Q: What does r²SCAN+SOC give for Hf2Cd (I4/mmm, tetragonal) (same cell size and shape as Hf2Sb)?
A: The electronic density of states near the Fermi level (within about 0.2 eV) is 0.901 states/eV per atom and the Fermi velocity averaged over the Fermi surface is 3.827 10⁵ m/s.

Task: estimate the DFT (LDA) result for chalcopyrite ZnSnSb2 (+3.6% biaxial (001) strain at constant perpendicular cell length) (remark: without LO-TO splitting).
Answer: highest phonon wavenumber at q = 0 (without LO–TO splitting) 187 cm⁻¹

Task: estimate the DFT (PBEsol) result for LaLu3N2Se2F2 (Cm, monoclinic) ((010) plane strained biaxially by -0.5%).
Answer: static dielectric constant 15.2

Q: What does hybrid DFT (HSE06) give for MgCd2Se3 (Cmc2_1, orthorhombic) ((001) plane strained biaxially by -1%) (remark: without LO-TO splitting)?
A: The highest phonon wavenumber at q = 0 (without LO–TO splitting) is 283 cm⁻¹.